Simulation summary

Compound, Case, Functional, Remark, "Eem^vert (h⁺ capture, initial q = -3) [eV]"
monoclinic HfO₂, "rhenium incorporated on the hafnium sublattice, net spin 1 μB at charge -2 and 0 μB at charge -3, in a metastable form at charge -2", r²SCAN, one charge is never the lowest (negative U); the host also self-traps holes; such energies were too low in their lab check, 3.22